* Ba3CdO4 in Amm2: r2SCAN directionally averaged hole effective mass (harmonic mean) 0.866 m_0, median of the optical transition energies 7.271 eV
* C7H9NO2S in P1: HISS calculated minimum vertical band gap 5.508 eV